Calculated properties

crystal & method & remark & result \\
\hline
intergranular diffusion of Nb along the Σ5 (310)[001] symmetrical tilt boundary in fcc Rh & RPBE & the same calculation in r2SCAN missed its lab check & E(substitutional Nb) − E(most stable Nb state there) 0.00 eV; relative energy of the substitutional Nb–vacancy pair on Rh sites, referenced to the most stable Nb state there 1.21 eV; interstitial or interstitialcy Nb defect energy, with the most stable Nb state there as zero 0.92 eV \\
volume diffusion of niobium in copper & GGA-PBEsol & the same calculation in r2SCAN missed its lab check & E(substitutional Nb) − E(most stable Nb state there) 0.00 eV; relative energy of the substitutional Nb–vacancy pair on Cu sites, referenced to the most stable Nb state there 1.19 eV \\